Calculated properties

tetragonal CaMgAgSn2 (space group I-4m2); r²SCAN; L* value 75; CIE 1976 a* coordinate -5; CIE b* 4; CIE 1976 a,b chroma 7
orthorhombic ordered Ba0.5Sr0.5Pd (space group Amm2); r²SCAN; L* value 71; CIE 1976 a* coordinate -3; CIE b* 0.00; CIE 1976 a,b chroma 3
tetragonal Rb3Cu2F6 (space group I4/mmm); r2SCAN+U; L* value 22; CIE 1976 a* coordinate -3; CIE b* -4; CIE 1976 a,b chroma 5
tetragonal Fe2ZnAl3 (space group P4/mmm); r²SCAN; L* value 77; CIE 1976 a* coordinate 3; CIE b* 5; CIE 1976 a,b chroma 5
CrIr8 (space group I4/mmm); r²SCAN; L* value 88; CIE 1976 a* coordinate 0.00; CIE b* 0.00; CIE 1976 a,b chroma 0.00
orthorhombic Ba2Ag3Al5 (space group Ibam); r²SCAN; L* value 78; CIE 1976 a* coordinate 5; CIE b* 4; CIE 1976 a,b chroma 7
Sm2Ru3Ge5 (space group Ibam); r²SCAN; L* value 73; CIE 1976 a* coordinate -2; CIE b* 2; CIE 1976 a,b chroma 3
rhombohedral Rh3PtZn4 (space group R-3m); r²SCAN; L* value 78; CIE 1976 a* coordinate -2; CIE b* 3; CIE 1976 a,b chroma 4
trigonal Zr2Ni4AlSb (space group P-3m1); r²SCAN; L* value 75; CIE 1976 a* coordinate -3; CIE b* -2; CIE 1976 a,b chroma 3
tetragonal WMo8 (space group I4/mmm); r²SCAN; L* value 81; CIE 1976 a* coordinate 1; CIE b* -1; CIE 1976 a,b chroma 1
half-Heusler NbCoSb (space group F-43m); r²SCAN; L* value 80; CIE 1976 a* coordinate -7; CIE b* 1; CIE 1976 a,b chroma 7
BiSn4Te3 (space group I4/mmm); r2SCAN+rVV10; L* value 89; CIE 1976 a* coordinate 1; CIE b* -3; CIE 1976 a,b chroma 3
ZrTi4In3 (space group P4/mmm); r²SCAN; L* value 77; CIE 1976 a* coordinate 3; CIE b* 2; CIE 1976 a,b chroma 3
YRhSb2 (space group P4/nmm); r²SCAN; L* value 77; CIE 1976 a* coordinate 6; CIE b* 4; CIE 1976 a,b chroma 7
A-site-ordered perovskite PrCu3Ru4O12; r2SCAN+U; L* value 55; CIE 1976 a* coordinate -4; CIE b* -8; CIE 1976 a,b chroma 9
hexagonal AuZn3 (space group P63/mmc); r²SCAN; L* value 86; CIE 1976 a* coordinate -2; CIE b* -6; CIE 1976 a,b chroma 7
Zr2TiAuO (space group P4/mmm); r²SCAN; L* value 79; CIE 1976 a* coordinate 2; CIE b* 0.00; CIE 1976 a,b chroma 2
monoclinic Hf3ZnAl3 (space group C2/m); r²SCAN; L* value 76; CIE 1976 a* coordinate 0.00; CIE b* 3; CIE 1976 a,b chroma 3
MgAg3Ga3 (space group R-3); r²SCAN; L* value 83; CIE 1976 a* coordinate -3; CIE b* -5; CIE 1976 a,b chroma 6
La2Au2Sn (space group P4/mbm); r²SCAN; L* value 79; CIE 1976 a* coordinate 0.00; CIE b* 6; CIE 1976 a,b chroma 6
In2Sn5 (space group Immm); r²SCAN; L* value 94; CIE 1976 a* coordinate 0.00; CIE b* 0.00; CIE 1976 a,b chroma 0.00
hexagonal Sr3CrN3 (space group P63/m); r²SCAN; L* value 59; CIE 1976 a* coordinate -5; CIE b* 5; CIE 1976 a,b chroma 7
tetragonal MoCr2Rh5 (space group I4/mmm); r²SCAN; L* value 87; CIE 1976 a* coordinate -1; CIE b* 3; CIE 1976 a,b chroma 3
monoclinic tungsten diarsenide (space group C2/m); r²SCAN; L* value 73; CIE 1976 a* coordinate 0.00; CIE b* 1; CIE 1976 a,b chroma 1
Mg3PdAu (space group Cmcm); r²SCAN; L* value 87; CIE 1976 a* coordinate 0.00; CIE b* 2; CIE 1976 a,b chroma 2
tetragonal Zr2NiRu (space group P4/mmm); r²SCAN; L* value 75; CIE 1976 a* coordinate -1; CIE b* 6; CIE 1976 a,b chroma 6
hexagonal La3Pd2AgIn3 (space group P-62m); r²SCAN; L* value 79; CIE 1976 a* coordinate -1; CIE b* 8; CIE 1976 a,b chroma 8
orthorhombic CaLaPdPt (space group Amm2); r²SCAN; L* value 73; CIE 1976 a* coordinate -1; CIE b* 0.00; CIE 1976 a,b chroma 1
cubic InSnBi2 (space group Fm-3m); r2SCAN+rVV10; L* value 89; CIE 1976 a* coordinate 6; CIE b* -4; CIE 1976 a,b chroma 7
tetragonal Cs2KAg2F7 (space group I4/mmm); r²SCAN; L* value 53; CIE 1976 a* coordinate 11; CIE b* 79; CIE 1976 a,b chroma 80
cubic Nb11W5 (space group Pm-3m); r²SCAN; L* value 79; CIE 1976 a* coordinate 0.00; CIE b* 1; CIE 1976 a,b chroma 1
monoclinic NbNi2Pt2 (space group C2/c); r²SCAN; L* value 83; CIE 1976 a* coordinate 0.00; CIE b* 1; CIE 1976 a,b chroma 1